DFT results

formula; space group; case; functional; remark; base-10 logarithm of the mass-action constant for pair formation at 100 °C (dilute solution, concentrations per host atom); base-10 logarithm of the mass-action constant for pair formation at 400 °C (dilute solution, concentrations per host atom)
hexagonal Ru; P6_3/mmc, No. 194; Si on one Ru site paired with Cl displaced from the center of a second, vacant Ru site, 96 atoms in the defect-free supercell; RPBE on rescaled r2SCAN geometries; "not checked against measurements; may include binding to the vacancy beside Cl; the interaction reaches far, so further shells and periodic images may matter; only an order of magnitude, with no vibrational entropy"; 4.5; 2.8
cubic Mo; Im-3m, No. 229; interstitial carbon atom paired with a substitutional chlorine atom on the molybdenum site, 108 atoms in the defect-free supercell; r2SCAN meta-GGA; "not checked against measurements; the interaction reaches far, so further shells and periodic images may matter; only an order of magnitude, with no vibrational entropy"; 11.7; 6.3
cubic Cu; Fm-3m, No. 225; Mo_Cu–Ti_Cu defect pair, 108 atoms in the defect-free supercell; r2SCAN meta-GGA; "not checked against measurements; the interaction reaches far, so further shells and periodic images may matter; only an order of magnitude, with no vibrational entropy"; 7.5; 4.6
orthorhombic NiSi; Pnma, No. 62; As on one Si site paired with F displaced from the center of a second, vacant Si site, MnP structure, 96-atom host supercell; RPBE on rescaled r2SCAN geometries; "not checked against measurements; may include binding to the vacancy beside F; the interaction reaches far, so further shells and periodic images may matter; only an order of magnitude, with no vibrational entropy"; 4.6; 2.9
tetragonal CuAl2; I4/mcm, No. 140; pair of substitutional ruthenium (replacing copper) and interstitial oxygen atoms, modelled in a 96-site supercell of the θ phase; r2SCAN meta-GGA; "not checked against measurements; may not be converged with the k-mesh; only an order of magnitude, with no vibrational entropy"; 3.1; 2.3